Simulation summary

Formula  Symmetry  System  Theory  Remark  Result
C1 Si1  F-43m  (110) equi-biaxial tensile straining with free Poisson relaxation perpendicular to the plane  DFT-r2SCAN  -  strain energy at 12% biaxial strain 426.4 meV per atom; strain energy at 14% biaxial strain 553.0 meV per atom; strain energy at 16% biaxial strain 687.0 meV per atom; strain energy at 18% biaxial strain 825.1 meV per atom; strain energy at 20% biaxial strain 964.5 meV per atom; strain energy at 22% biaxial strain 1102.1 meV per atom
the gas-phase protolysis AlH(CH3)2 + CH3C(O)OH → Al(CH3C(O)O)(CH3)2 + H2  -  -  r2SCAN-D4//ωB97X-D3(BJ)  -  ΔrH(298 K) -217.0 kJ mol⁻¹
Zn substituting for Al at the Σ3 (111)[1-10] symmetric tilt grain boundary in CsCl-type RuAl  -  most stable site, one solute atom per 0.62 nm²  DFT-r2SCAN  -  distance from the Zn solute to the nearest Ru atom 2.63 Å; distance from the Zn solute to the nearest Al atom 3.12 Å; net Bader charge of the Zn solute 0.35 e; site volume of the Zn solute from Voronoi tessellation 15.9 Å^3
RhCl3 adsorbed on Rh(100)  -  -  detailed balance with unit sticking on r2SCAN+rVV10//rev-vdW-DF2  the same calculation in rev-vdW-DF2 missed its lab check on binding energies; a pose with a barely broken bond is lower; some starts fell apart, so it may be short-lived  desorption rate constant at 200 °C, log10(k/s⁻¹) -40.3; desorption rate constant at 300 °C, log10(k/s⁻¹) -30.0; desorption rate constant at 400 °C, log10(k/s⁻¹) -22.9
bare Ir(111)  -  ordered monolayer of the phosphonic acid C6H6F9O3P (R-PO(OH)2 → RPO3H* + ½ H2, R = 1H,1H,2H,2H-perfluorohexyl), 3.14 molecules per nm², 2 per cell  r2SCAN+rVV10 on rev-vdW-DF2 geometries  not checked against measurements  substrate workfunction (WF) before SAM deposition 5.65 eV
ferroelectric orthorhombic HfO2  -  complex formed by Ti substituting for Hf and C substituting for O, charge +1, spin 1/2, on the O site with 3 Hf at a mean 2.10 Å, about C1 symmetry, nucleus: Ti with 6 O at 1.92 to 2.20 Å and 1 C at 1.94 Å, part of the defect, 1.94 Å from the atom with the most spin  r2SCAN on HSE06 geometries  transition-metal guests' couplings missed their lab check; this charge is never the stable one; the electron may be partly the host's own; the orbital term is left out, and may be large; in a test radical the isotropic part was over 25% off the all-electron value  ⁴⁷Ti anisotropic hyperfine coupling b (A∥ = a + 2b) -3.72 MHz
In2O3 (amorphous)  -  In atom (neighbours O at 2.06, 2.08, 2.09, 2.20 and 2.29 Å; nearest metal In at 3.00 Å; 2.47 Å from the defect) at an O vacancy (charge +2; the missing O was bonded to 4 In; nearest metals In at 2.5 Å, In at 2.5 Å, In at 2.5 Å, In at 2.7 Å and In at 3.5 Å)  HSE06 on r2SCAN geometries  such values missed their lab check, which had only other elements; a learned potential made the glass  QCC C_Q for In-115 324 MHz; electric-field-gradient (EFG) asymmetry η 0.15
amorphous SiCN:H with a hydrogen content of 21 at.% (simulation cell Si46N32C26H28)  -  reaction Si-H + HBr → Si-Br + H2 of one molecule with one Si-H bond, for one representative 1.5 Å bond, attacked Si with Si–H 1.50 Å and Si–C 1.82, 1.84 and 1.88 Å, leaving H bonded to 1 Si  PBE0-D3(BJ) on r2SCAN+rVV10 geometries  not checked against measurements; the glass is a bond-switching model; other bonds change too; this glass's gap and easiest reactions may be those of defects  reactant complex energy with respect to the isolated molecule and the empty glass 0.84 eV
(111) BaTiO3/CaTiO3 perovskite SL  -  2 and 2 cation planes in turn, stress-free, space group R3, pseudocubic axes a ≤ b ≤ c, single domain at 0 K and fixed strain  r2SCAN+rVV10 with PBEsol's Born charges and ε∞  this method missed its lab check; the cell is polar, so this may be a frozen ferroelectric's response  static relative permittivity εr (lowest principal value) 50.5; intermediate principal static dielectric constant 85.1; ε_static (largest eigenvalue) 85.1
SiHCl2 on iPr-amd-precovered Co/Si-terminated CoSi(100) (1.3 iPr-amd/nm²)  -  1.56 nm² cell, iPr-amd: N,N'-diisopropylacetamidinate  optB88-vdW//rev-vdW-DF2  the same calculation in rev-vdW-DF2 missed its lab check on clean surfaces  reaction energy to form it from the gases HCl, SiH4 and H2 -3.28 eV
amorphous gallium zinc oxide with an atomic Ga:Zn ratio of 1:2  -  Ga atom (bonded to 5 O; 3.71 Å from the defect) at interstitial H (charge -1; as a hydroxyl; nearest metals Zn at 2.5 Å, Ga at 2.5 Å, Zn at 2.6 Å, Ga at 2.7 Å and Zn at 2.8 Å)  DFT-r2SCAN  not checked against measurements; a learned potential made the glass; it may ionize in a larger cell; metals trap two of the electrons, and in HSE06 such forms are almost never as stable as charge +1; without the cell's charged background, about 0.2 eV higher per unit of positive charge; with the core hole its sign may differ  Ga 1s XPS binding energy shift (initial-state approximation) referenced to the mean of all Ga sites in the defect-free film 0.06 eV; initial-state chemical shift of the Ga 1s XPS binding energy from the same atom's defect-free value 0.00 eV
Ru(EtCp)(dmpd) adsorbed on Ru(10-15) precovered with 5.9 O per nm²  -  1.69 nm² cell, dmpd: 2,4-dimethylpentadienyl  rev-vdW-DF2  the layer rearranges into a higher form than its reference, and a lower one may exist; the search may have missed a lower arrangement of the layer  net Bader charge of the adsorbate 0.23 e; ΔΦ (after minus before adsorption) -1.37 eV; highest unscaled harmonic adsorbate frequency ω_max 3153 cm^-1
diffusion of the interstitial O along the metastable form of the coincidence interface of Al3Sc(111) with N-terminated wurtzite AlN(000-1)  -  matched at 4:13 surface cells, rotated by 13.9°, AlN strained by 3.2% and 3.2%  DFT-r2SCAN  this method missed its lab check; an idealized interface; the clean interface may be only metastable  segregation energy relative to the same defect in bulk Al3Sc (negative = favourable) -2.15 eV
Al3 Ga1 P4  P-43m  F substituting for P, ordered phase of the alloy  DD-RSH-CAM  a charge may not be stable; a further charge may be stable  lower end of the stable charge-state range -2 e
amorphous phase of CaMgSi2O6  -  reaction Ca-O + H2 → Ca-H + H-O of one molecule with one Ca-O bond, typical Ca–O bond of 2.36 Å, with 6 O around the attacked Ca and 1 Si, 1 Mg and 1 Ca on the leaving O, at angles of 104° and 129° to the bond  r2SCAN+rVV10  barely checked against measurements; a learned potential made the glass; probably about 0.2 eV too low, to judge by coupled cluster on molecules; the search is unsure in glasses with a metal; the attacked bond doesn't fully break  transition-state energy relative to the gas-phase molecule and pristine glass 2.53 eV; ETS − E(lowest state of the molecule beside the bond) 2.56 eV
OH-terminated α-cristobalite SiO2(101) bearing 4.9 single Si–OH groups per square nanometer  -  C atom (in C12H14Y; bonded to 3 C and Y; one of 2 alike) of the adsorbed product of the step O-H* + Y(MeCp)3 → O-Y(MeCp)2* + MeCpH, adsorbed at an areal density of 0.61/nm²  r2SCAN+rVV10  the product may have lower forms  shortest C-C bond distance 1.41 Å; longest C-C bond distance 1.50 Å; C-Y bond distance 2.73 Å; height above the topmost non-hydrogen atom of the adsorbate-free surface 2.3 Å
HfZrO4  Pc  La on Zr's site next to N on O's site, an ordered alloy, in its lowest form at each charge  DFT-HSE06  its two charges lie on unlike sites or axes; not checked against measurements  transition level ε(2+/1+) measured from the VBM 1.85 eV; shift per unit pressure of the (+2/+1) defect level measured from the valence band edge, ET − EV -3 meV/GPa; shift per unit pressure of the (+2/+1) trap depth measured from the conduction band edge, EC − ET 13 meV/GPa
brookite TiO2 with 2 In for Ti and 1 O vacancy in 16 formula units  -  lowest arrangement found, stress-free  r2SCAN+rVV10  this method missed its lab check; the rutile cell can't hold a distortion that may lower it; these methods wrongly put other TiO2 phases below rutile; the brookite cell's phonons weren't tested  E − E_rutile -6.7 meV per formula unit
pristine (0001) facet of α-phase Al2O3  -  Cl atom (bonded to Al of the surface; one of 2 alike) of reacted WOCl4 (split into Cl2OW (on Al and O) and 2 × Cl (on Al)), adsorbed at an areal density of 0.73/nm²  r2SCAN on r2SCAN+rVV10 geometries  other products may be lower  ground-state Bader charge of Cl -0.83 e; QTAIM charge of Cl in the presence of the core hole, including the hole's charge 0.02 e; gain in QTAIM electron population of the adsorbate due to the core hole (exaggerates the charge transfer) 0.14; initial-state ΔBE(Cl 2p3/2) range across like atoms (max − min) 0.26 eV
adsorbate-free Ni (111) facet  -  surface Ni atom (bonded to H and 9 Ni, and to Si of the adsorbate; 0.1 Å above the adsorbate-free surface's top heavy atom; one of 3 alike) beside the adsorbed product of the step SiH4 → SiH3* + H*, adsorbed at an areal density of 1.20/nm²  r2SCAN ΔSCF on r2SCAN+rVV10 geometries  its lab check passed, but had no case like this; its calibration, in a metal, may not carry over; the product may have lower forms; about the mean of a spin-split line  Ni 2p3/2 core-level binding energy (CLBE, Fermi-level reference, aligned to one measured peak) 852.58 eV
otherwise H-covered Si(110)  -  reaction Ge2H5* + H* → GeH2* + GeH4(g) (elimination from an adsorbed fragment; the group's GeH3 leaves with the other site's H, and its Ge atom bonds to that site) at two bonded surface atoms (Si-Ge2H5 and Si-H), 1.25 nm² cell  HSE06-D3(BJ)//r2SCAN+rVV10  its k-points omit Γ, so the gap may be too wide; the saddle covers only part of the step  theoretical HOMO–LUMO gap of the thin slab at the TS (including surface states) 1.17 eV
amorphous indium gallium oxide with an atomic In:Ga ratio of 1:2  -  O atom (bonded to 2 In and 2 Ga at 1.86 to 2.36 Å), defect-free quenched configuration #8  r2SCAN with semicore states  such values missed their lab check; a learned potential made the glass  ¹⁷O quadrupolar coupling constant C_Q -2.70 MHz
nitrogen vacancy near the a-Al2O3/a-Si3N4 interface  -  d = 4.1 Å into a-Si3N4 from interface 2, 2 Si nearest neighbors, EF − EV(a-Si3N4) = 0, N2-molecule chemical potential  HISS  one site in one model; not checked against measurements  formation energy (q = +1) -0.57 eV; formation energy (q = 0) 2.85 eV; formation energy (q = -1) 6.48 eV
wurtzite AlN  P63mc  Hf on Al's site next to a vacancy of N, in its lowest form at each charge  DFT-HSE06  not checked against measurements  transition level ε(1+/0) measured from the VBM 3.36 eV; shift per unit pressure of the (+1/0) defect level measured from the valence band edge, ET − EV 3 meV/GPa; shift per unit pressure of the (+1/0) trap depth measured from the conduction band edge, EC − ET 41 meV/GPa